Computed values

With DFT-r2SCAN, we obtain for Ti$_{4}$Nb$_{2}$C$_{3}$Sb$_{3}$ in C2/c a Drude plasma energy ħΩ_p of 3.45 eV, a root-mean-square Fermi velocity of 3.62 ×10⁵ m/s, a product of resistivity and mean free path of 16.3 ×10⁻¹⁶ Ω m², a plasma frequency along the direction where it is lowest of 3.01 eV, a plasma frequency along the direction where it is highest of 3.71 eV and a best-axis ρλ of 14.2 ×10⁻¹⁶ Ω m².
With DFT-r2SCAN, we obtain for Ba2Mg3Cd in P63/mmc a Drude plasma energy ħΩ_p of 2.86 eV, a root-mean-square Fermi velocity of 3.52 ×10⁵ m/s, a product of resistivity and mean free path of 23.8 ×10⁻¹⁶ Ω m², a plasma frequency along the direction where it is lowest of 2.16 eV, a plasma frequency along the direction where it is highest of 3.16 eV and a best-axis ρλ of 19.8 ×10⁻¹⁶ Ω m².
With r²SCAN+rVV10, we obtain for Ba$_{2}$GaTeSe$_{5}$ in Cmc2$_{1}$ a Drude plasma energy ħΩ_p of 1.87 eV, a root-mean-square Fermi velocity of 7.94 ×10⁵ m/s, a product of resistivity and mean free path of 113 ×10⁻¹⁶ Ω m², a plasma frequency along the direction where it is lowest of 0.07 eV, a plasma frequency along the direction where it is highest of 3.23 eV and a best-axis ρλ of 38.1 ×10⁻¹⁶ Ω m².
With DFT-r2SCAN, we obtain for Hf$_{6}$GeAs$_{3}$P$_{2}$ in C2/m a Drude plasma energy ħΩ_p of 3.85 eV, a root-mean-square Fermi velocity of 5.61 ×10⁵ m/s, a product of resistivity and mean free path of 20.1 ×10⁻¹⁶ Ω m², a plasma frequency along the direction where it is lowest of 2.77 eV, a plasma frequency along the direction where it is highest of 4.87 eV and a best-axis ρλ of 13.5 ×10⁻¹⁶ Ω m².
Calculations on Hf$_{2}$RuB$_{2}$ in P4/mbm with DFT-r2SCAN yield a Drude plasma energy ħΩ_p of 3.01 eV, a root-mean-square Fermi velocity of 4.00 ×10⁵ m/s, a product of resistivity and mean free path of 24.8 ×10⁻¹⁶ Ω m², a plasma frequency along the direction where it is lowest of 2.19 eV, a plasma frequency along the direction where it is highest of 4.19 eV and a best-axis ρλ of 14.7 ×10⁻¹⁶ Ω m².
With DFT-r2SCAN, we obtain for CaPdZnGa$_{2}$ in I-4m2 a Drude plasma energy ħΩ_p of 6.22 eV, a root-mean-square Fermi velocity of 7.98 ×10⁵ m/s, a product of resistivity and mean free path of 10.5 ×10⁻¹⁶ Ω m², a plasma frequency along the direction where it is lowest of 6.17 eV, a plasma frequency along the direction where it is highest of 6.30 eV and a best-axis ρλ of 10.1 ×10⁻¹⁶ Ω m².
With DFT-r2SCAN, we obtain for ZnIn$_{5}$ in C2/m a Drude plasma energy ħΩ_p of 9.57 eV, a root-mean-square Fermi velocity of 14.1 ×10⁵ m/s, a product of resistivity and mean free path of 7.94 ×10⁻¹⁶ Ω m², a plasma frequency along the direction where it is lowest of 8.93 eV, a plasma frequency along the direction where it is highest of 10.37 eV and a best-axis ρλ of 6.95 ×10⁻¹⁶ Ω m².
Calculations on RhSb$_{2}$ (rhodium diantimonide) in Pnnm with DFT-r2SCAN yield a Drude plasma energy ħΩ_p of 3.35 eV, a root-mean-square Fermi velocity of 6.49 ×10⁵ m/s, a product of resistivity and mean free path of 28.9 ×10⁻¹⁶ Ω m², a plasma frequency along the direction where it is lowest of 2.40 eV, a plasma frequency along the direction where it is highest of 4.67 eV and a best-axis ρλ of 14.7 ×10⁻¹⁶ Ω m².